| Compound | Case | Theory | Remark | Shortest N(adsorbate)-Ga(surface) bond length [Å] | Shortest H(adsorbate)-Ga(surface) bond length [Å] | Shortest Si(adsorbate)-O(surface) bond length [Å] | Maximum change in Si–H bond length upon adsorption [Å] | Maximum change in Si–N bond length upon adsorption [Å] | Maximum change in C–N bond length upon adsorption [Å] |
|---|---|---|---|---|---|---|---|---|---|
| SiH3(NMe2) adsorbed on bare β-Ga2O3(010) | associative (non-dissociative) adsorption at 0.73 nm⁻² | r2SCAN+rVV10 | the surface is metastable, as it has a lower form; at best metastable, as a reacted form is lower in r2SCAN+rVV10 | 1.96 | 1.74 | 1.71 | 0.239 | 0.222 | 0.037 |